Simulation summary

Crystal  Symmetry  Theory  Result
Cs3Rb(TeO3)2  P-3m1, trigonal  r2SCAN+rVV10  Te 5p orbital occupancy per atom 2.1; DOS-weighted average of E − E_VBM over occupied Te 5p states -3.38 eV; O 2p orbital occupancy per atom 5.1; DOS-weighted average of E − E_VBM over occupied O 2p states -1.47 eV
La5FeAg2  Pbam  r2SCAN meta-GGA  La 5d orbital occupancy per atom 2.3; centroid of the occupied La 5d PDOS (E_F = 0) -1.31 eV; La 4f orbital occupancy per atom 0.1; centroid of the occupied La 4f PDOS (E_F = 0) -1.16 eV; Fe 3d orbital occupancy per atom 6.9; centroid of the occupied Fe 3d PDOS (E_F = 0) -1.54 eV
CsI3 (caesium triiodide)  Pnma, orthorhombic  r2SCAN+rVV10  Cs 5p orbital occupancy per atom 6.0; DOS-weighted average of E − E_VBM over occupied Cs 5p states -7.25 eV; I 5p orbital occupancy per atom 5.2; DOS-weighted average of E − E_VBM over occupied I 5p states -1.36 eV
Ca3Au2Bi2  Cmmm  r2SCAN+rVV10  Au 5d orbital occupancy per atom 9.8; centroid of the occupied Au 5d PDOS (E_F = 0) -4.73 eV; Bi 6s orbital occupancy per atom 1.9; centroid of the occupied Bi 6s PDOS (E_F = 0) -10.92 eV; Bi 6p orbital occupancy per atom 4.3; centroid of the occupied Bi 6p PDOS (E_F = 0) -2.36 eV
Ti2FeNiPd2Al2  P-4m2  r2SCAN meta-GGA  Ti 3d orbital occupancy per atom 2.8; centroid of the occupied Ti 3d PDOS (E_F = 0) -2.36 eV; Fe 3d orbital occupancy per atom 6.9; centroid of the occupied Fe 3d PDOS (E_F = 0) -1.83 eV; Ni 3d orbital occupancy per atom 8.9; centroid of the occupied Ni 3d PDOS (E_F = 0) -2.05 eV
C16H15BrN2O2  Cc  r2SCAN+rVV10  C 2p orbital occupancy per atom 2.7; DOS-weighted average of E − E_VBM over occupied C 2p states -5.55 eV; H 1s orbital occupancy per atom 0.7; DOS-weighted average of E − E_VBM over occupied H 1s states -5.90 eV; O 2p orbital occupancy per atom 4.6; DOS-weighted average of E − E_VBM over occupied O 2p states -3.85 eV
Ba4InIrO8  Cmmm, orthorhombic  r2SCAN meta-GGA  Ir 5d orbital occupancy per atom 6.3; DOS-weighted average of E − E_VBM over occupied Ir 5d states -4.51 eV; O 2p orbital occupancy per atom 5.1; DOS-weighted average of E − E_VBM over occupied O 2p states -2.96 eV
AlMo4Te4Se4  F-43m  r2SCAN meta-GGA  Al 3p orbital occupancy per atom 1.9; Mo 4d orbital occupancy per atom 5.2; DOS-weighted average of E − E_VBM over occupied Mo 4d states -2.28 eV; Te 5s orbital occupancy per atom 1.7; DOS-weighted average of E − E_VBM over occupied Te 5s states -11.31 eV; Te 5p orbital occupancy per atom 4.3
CuMnFeO4  P4_122, tetragonal  r2SCAN+U  Cu 3d orbital occupancy per atom 9.7; DOS-weighted average of E − E_VBM over occupied Cu 3d states -1.39 eV; Mn 3d orbital occupancy per atom 4.8; DOS-weighted average of E − E_VBM over occupied Mn 3d states -5.14 eV; Fe 3d orbital occupancy per atom 5.7; DOS-weighted average of E − E_VBM over occupied Fe 3d states -6.84 eV
Tl3Mn2VF9  P-3m1, trigonal  r2SCAN+U  V 3d orbital occupancy per atom 3.4; DOS-weighted average of E − E_VBM over occupied V 3d states -0.68 eV; F 2p orbital occupancy per atom 5.7; DOS-weighted average of E − E_VBM over occupied F 2p states -6.06 eV
SrPtAgGa2  P4/nmm, tetragonal  r2SCAN meta-GGA  Ga 4p orbital occupancy per atom 2.4; centroid of the occupied Ga 4p PDOS (E_F = 0) -2.79 eV
Li5MnN4  Pmmn, orthorhombic  r2SCAN meta-GGA  Mn 3d orbital occupancy per atom 5.0; DOS-weighted average of E − E_VBM over occupied Mn 3d states -4.10 eV; N 2p orbital occupancy per atom 4.3; DOS-weighted average of E − E_VBM over occupied N 2p states -2.28 eV